Calculated properties

r²SCAN shifted to the HSE06 gap run on SrCu2S2 (I4/mmm) finished: calculated onset–gap separation (E_onset − E_gap) = 0.06 eV, direct absorption onset at α = 10 μm⁻¹ = 2.77 eV, coefficient of direct absorption for 589 nm light = 0.00 per μm, ideal solar conversion efficiency of a 0.5 micron thick PV cell without phonon-assisted absorption = 18.0 %
r²SCAN+rVV10 run on C8H24AsInSi2 (P-1) finished: density-of-states mass of conduction electrons = 0.54 m₀, effective conduction band density of states (300 K) = 9.8e+18 per cm³, energy separation to the next conduction band = 0.39 eV, hole effective mass m_h* = 22 m₀, hole DOS mass m_dh = 11 m₀, hole effective density of states (Nv) at 300 K = 9.4e+20 per cm³
r²SCAN run on HfZrTiNi4As4 (Pm) finished: 5d orbital population per Hf atom (occupied states) = 3.2, occupied Hf 5d band centre relative to E_F = -3.31 eV, 4d orbital population per Zr atom (occupied states) = 3.2, occupied Zr 4d band centre relative to E_F = -3.12 eV, 3d orbital population per Ti atom (occupied states) = 3.0, occupied Ti 3d band centre relative to E_F = -2.37 eV
r²SCAN run on La5Ga3 (C2/m) finished: closest Ga–Ga contact distance = 2.77 Å, first-neighbor distance r(La–Ga) = 3.13 Å
r²SCAN run on NaOsF6 (Fm-3m) finished: mean Bader effective charge Q_B of Na = 0.93 e, mean Bader effective charge Q_B of Os = 2.79 e, mean Bader effective charge Q_B of F = -0.62 e
r²SCAN with spin–orbit coupling run on CrSn2F6 (C2/c) finished: MCA constant = 0.11 MJ/m³, magneto-crystalline anisotropy energy E_MCA = 0.087 meV per magnetic atom, μ₀H_a = 0.75 T, magnetic hardness parameter κ = 1.03, theoretical limit of the magnetic energy product (BH)_max = 25 kJ/m³, magnetic polarization J (spin only) = 0.35 T
r²SCAN+rVV10 run on Ba6Bi2SbP (P21/c) finished: mean Bader effective charge Q_B of Ba = 1.27 e, mean Bader effective charge Q_B of Bi = -1.88 e, mean Bader effective charge Q_B of Sb = -1.90 e, mean Bader effective charge Q_B of P = -1.95 e
r²SCAN run on K3Sr2NpO6 (C2/m) finished: m_e* = 15.00 m₀